{"compound": "AgAu", "space_group": "P-3m1", "system": "(0001) surface plane, t_film = 9.5 Å", "method": "EAM (force field)", "specific surface energy [J/m^2]": 1.12}
{"compound": "Au2AgSn", "space_group": "P4/mmm", "method": "GGA-PBEsol", "density of states within about 0.4 eV of the Fermi energy [states/eV per atom]": 0.289}
{"compound": "HgCd5S3Se3", "space_group": "P3m1", "system": "manganese atom occupying a cadmium lattice site (site 1 of 5), 1 of 15 replaced", "method": "r2SCAN+rVV10", "remark": "doubtful: it includes the strain energy of another functional's geometry", "ΔE_sub [eV]": -0.50}
{"compound": "NbLuO4", "space_group": "C2/m", "system": "(0 0 1) surface plane, t_film = 6.7 Å", "method": "HSE06 hybrid DFT", "⟨dNN⟩ [Å]": 1.922, "film thickness t from the outermost nuclear positions [Å]": 6.501, "shortest interatomic distance [Å]": 1.702}